## tetragonal Li$_{4}$NpO$_{5}$ in I4/m, tetragonal
PBEsol+U results
theoretical energy band gap: 2.8 eV

## tetragonal MnRh$_{2}$Sb in I4/mmm, tetragonal
PBEsol+DMFT results
theoretical energy band gap: 0.0 eV